Simulation summary

compound & space group & method & CBM effective mass [m₀] \\
\hline
Ba2NiTeO6 & R-3m & r2SCAN+U & 7.90 \\